DFT results

The band of the bend of OH bonded to two Hf (mixed with the bend of CH bonded to two C and Ru; the 2nd highest in wavenumber of 4 such; one mode per cell) at the reacting site after the step O-H* + RuCp2 → O-Ru(C5H5)* + CpH on HfO2(-111) (monoclinic, hydroxylated, terminal OH 2.3/nm², bridging OH 2.3/nm²) (1.3 nm² surface cell) was studied in rev-vdW-DF2 (remark: not checked against measurements; the product may have lower forms), where its infrared intensity (per cell, field normal to the surface) equals 15 km/mol.

Within DFT-PBEsol, the band of the skeletal bend at CH bonded to two C and Hf (mixed with the bend of CH bonded to two C and Hf; skeletal bend at Hf bonded to five C and three O; the higher in wavenumber of 2 such; 2 modes per cell) at the reacting site before the step O-Hf(C5H5)(OH)2* + H2O → O-Hf(OH)3* + CpH (earlier: HfCp(NMe2)3 binds at O-H and loses NMe2 as HNMe2, then H2O replaces the grafted group's NMe2 with OH, releasing HNMe2 (twice)) on alpha-cristobalite SiO2 (101) surface carrying 4.9 × 10¹⁴ single silanols/cm² (1.6 nm² surface cell) (remark: not checked against measurements; rough, from few k-points) is found to have an infrared intensity (per cell, summed over both in-plane directions) of 0.9 km/mol.

The band of the antisymmetric N-H stretch of hydrogen-bonded NH2 bonded to Hf and Si (one mode per cell) at the reacting site after the step N-H* + HfCl4 → N-HfCl3* + HCl on (0001) surface of β-Si3N4 bearing 6.0 NH2 and 6.0 NH per square nanometer (1.5 nm² surface cell) was studied in DFT-PBEsol (remark: not checked against measurements; the product may have lower forms; rough, from few k-points), where its infrared intensity (per cell, summed over both in-plane directions) equals 350 km/mol.

The band of the rock of CH3 bonded to three Mo (mixed with the torsion of CH3 bonded to three Mo; the lower in wavenumber of 2 such; one mode per cell) at the reacting site before the step Me* + H* → CH4 (earlier: CH4 dissociates at a bond to H) on bare Mo(110) surface (1.1 nm² surface cell) was studied in DFT-PBEsol (remark: not checked against measurements), where its infrared intensity (per cell, field normal to the surface) equals 0.0 km/mol.

Within r2SCAN+rVV10, the band of the C-H stretch of CH bonded to two C and W (mixed with the C-H stretch of CH bonded to two C and two W; the 3rd highest in wavenumber of 3 such; one mode per cell) at the reacting site after the step aniline → NHPh* + H* (aniline dissociates at a bond to H) on bare W(110) surface (1.1 nm² surface cell) (remark: not checked against measurements; the product may have lower forms) is found to have an infrared intensity (per cell, field normal to the surface) of 0.1 km/mol.

Within rev-vdW-DF2, the band of the Si-O stretch of OH bonded to Si (3 modes per cell) at the reacting site before the step O-H* + HfCl4 → O-HfCl3* + HCl on Si(100)-(2×1), with one OH and one H on each dimer, and every OH on the same side of the row (1.2 nm² cell) (remark: not checked against measurements) is found to have an infrared intensity (per cell, field normal to the surface) of 170 km/mol.

Within r2SCAN+rVV10, the band of the skeletal bend at SiH2 bonded to N and O (mixed with the skeletal bend at C bonded to three C and N; rock of CH3 bonded to C; one mode per cell) at the reacting site before the step O-H* + O-SiH2(NHtBu)* → (O)2SiH2* + tBuNH2 (earlier: SiH2(NHtBu)2 binds at O-H and loses NHtBu as tBuNH2) on amorphous InGaZnO4 surface with 6.9 OH groups per nm² (1.2 nm² surface cell) (remark: not checked against measurements; one small patch, and a learned potential made the glass) is found to have an infrared intensity (per cell, field normal to the surface) of 1.5 km/mol.

The band of the Al-O stretch of OH bonded to two Al and Hf (one mode per cell) at the reacting site before the step O-H* + O-Hf(OH)3* → (O)2Hf(OH)2* + H2O (earlier: HfCl4 binds at O-H and loses Cl as HCl, then H2O replaces the grafted group's Cl with OH, releasing HCl (three times)) on OH-terminated α-Al2O3(0001) with 15.3 bridging OH nm⁻² (1.4 nm² surface cell) was studied in DFT-PBEsol (remark: not checked against measurements; less sure, as it couples to atoms that were held), where its infrared intensity (per cell, field normal to the surface) equals 18 km/mol.